Computed values

Crystal, Symmetry, System, Functional, Remark, Result
"hydroxylated monoclinic ZrO2(001), with 7.5 bridging OH per nm²", -, "Hf atom (in C6H17HfN2O; bonded to 2 N and O, and to 3 O of the surface) of the adsorbed product of the step O-Hf(NEtMe)3* + H2O → O-Hf(NEtMe)2(OH)* + HNEtMe (earlier: Hf(NEtMe)4 binds at O-H and loses NEtMe as HNEtMe), coverage 0.93 per nm²", r2SCAN ΔSCF on r2SCAN+rVV10 geometries, "its lab check passed, but had no case like this; its calibration, in a metal, may not carry over; the product may have lower forms; less sure for a transition metal in a compound", "Hf 4f7/2 core ionization energy (relative to the vacuum level of the surface with no adsorbate, calibrated using one experimental peak) 20.69 eV"
the reaction Ni(acac)2* → Ni(CH3C(O)CHC(CH2)O)(acac)* + H* on Ni/Si-terminated NiSi(010) (axes b < a < c), -, acac: acetylacetonate, harmonic transition-state theory on r2SCAN+rVV10//rev-vdW-DF2, "the same calculation in rev-vdW-DF2 missed its lab check on barriers; the barrier may be far too high, as the path may not begin at the reactant's lowest pose", "log10 of the rate constant of the forward reaction in s⁻¹ at 200 °C 3.1; log10 of the rate constant of the forward reaction in s⁻¹ at 300 °C 4.9; log10 of the rate constant of the forward reaction in s⁻¹ at 400 °C 6.2; log10 of the reverse rate constant in s⁻¹ at 300 °C, per site at unit coverages -2.3; reactive sticking coefficient at 300 °C (log10) 0.0"
iridium monosilicide (IrSi), "Pnma, No. 62", "Co impurity, chemical-potential range limited by precipitation of the pure elements or by vacancies forming spontaneously, without other compounds as competing phases", RPBE on r2SCAN geometries, the same calculation in r2SCAN missed its lab check, "equilibrium activation energy Q for diffusion via Ir vacancies in the Ir-rich limit, measured from its lowest-energy site 4.15 eV; equilibrium activation energy Q for diffusion via Ir vacancies in the Si-rich limit, measured from its lowest-energy site 2.82 eV"
ordered GeSe0.25S0.75, "P-1, No. 2", "point defect W(Ge), ordered alloy, Wyckoff position 2i, coordinated by 3 S at an average distance of 2.44 Å", DD-RSH-CAM, -, "r_min(W–S), charge state q = +1 2.42 Å; Δr(W) from the lattice site, q = +1 0.80 Å; r_min(W–S), charge state q = 0 2.42 Å; Δr(W) from the lattice site, q = 0 0.85 Å; r_min(W–S), charge state q = -1 2.42 Å; Δr(W) from the lattice site, q = -1 0.89 Å"